Simulation summary

formula, space group, system, expt., method, result
Mg3Ti2AlB12, "P6mm, hexagonal", (0001) face, -, DFT (r2SCAN), E_surf 1.9 J/m2
Ba2Mg3CdAs4, C222, carriers: both, -, hybrid DFT (HSE06), smallest HSE06-calculated vertical energy distance from the hole band to the next band near the VB edge 0.49 eV; e–h direction contrast at the HSE06 level 40.5; average effective mass of the heavier carrier (HSE06) 0.43 m0
LiAg3Ti2Se6, "P31m, trigonal", -, -, r2SCAN+rVV10, G 11 GPa; Young's modulus (Y) 32 GPa
NbN, Fm-3m, -, "density 8.47 g/cm³ (fcc), cohesive energy 7.49 eV per atom (NaCl type)", DFT (r2SCAN), crystallographic density D_x 8.27 g cm⁻³; formation energy with respect to competing phases 230 meV/atom; crystal binding energy relative to isolated atoms 6.70 eV atom⁻¹; DOS(E_F) 0.43 per eV per atom